{"formula": "Pb2Ti3O8", "sg": "C2/m", "case": "Al on Ti's site, site 2a at 0 0 0", "xc": "HSE", "(-/+) thermodynamic transition level above the valence band edge [eV]": 0.30, "(-/+) thermodynamic transition level below the conduction band edge [eV]": 2.51}
{"formula": "Ba2Si", "sg": "Pnma", "case": "N on Si's site", "xc": "DD-RSH-CAM", "remark": "further charges may be stable", "(0/+) thermodynamic transition level above the valence band edge [eV]": 0.18, "(0/+) thermodynamic transition level below the conduction band edge [eV]": 0.00}
{"formula": "diamond cubic Si", "sg": "Fd-3m", "case": "Au on Si's site next to interstitial C", "xc": "HSE", "remark": "Au_Si–C_i(-1) can rearrange into a lower defect; Au_Si–C_i can rearrange into a lower defect", "(-/0) thermodynamic transition level above the valence band edge [eV]": 0.53, "(-/0) thermodynamic transition level below the conduction band edge [eV]": 0.61, "(2-/-) thermodynamic transition level above the valence band edge [eV]": 1.03, "(2-/-) thermodynamic transition level below the conduction band edge [eV]": 0.11}
{"formula": "HgCu2SiTe2S2", "sg": "C2, #5", "case": "N-on-Te substitution", "xc": "DD-RSH-CAM", "(-/0) thermodynamic transition level above the valence band edge [eV]": 0.33, "(-/0) thermodynamic transition level below the conduction band edge [eV]": 0.95}
{"formula": "V2ZrCaO8", "sg": "I-4m2, #119", "case": "vanadium-site vacancy, Wyck. 2b, frac. coords. 0 0 0.5", "xc": "r2SCAN with HSE06 band edges", "(2-/-) thermodynamic transition level above the valence band edge [eV]": 2.51, "(2-/-) thermodynamic transition level below the conduction band edge [eV]": 1.47}
{"formula": "SrK2P4O12", "sg": "I-4, #82", "case": "K-site vacancy", "xc": "r2SCAN with HSE06 band edges", "remark": "further charges may be stable", "(-/0) thermodynamic transition level above the valence band edge [eV]": 2.03, "(-/0) thermodynamic transition level below the conduction band edge [eV]": 5.61}
{"formula": "rutile TiO2", "case": "complex of a Nb-on-Ti substitution and an O-site vacancy", "xc": "HSE", "remark": "sensitive to the host's soft mode; Nb_Ti–v_O(+3) may not be converged", "(0/3+) thermodynamic transition level above the valence band edge [eV]": 3.15, "(0/3+) thermodynamic transition level below the conduction band edge [eV]": 0.24}
{"formula": "Bi2Se2S", "sg": "Pnma, #62", "case": "H interstitial defect", "xc": "DD-RSH-CAM", "remark": "further charges may be stable", "(-/+) thermodynamic transition level above the valence band edge [eV]": 1.45, "(-/+) thermodynamic transition level below the conduction band edge [eV]": 0.02}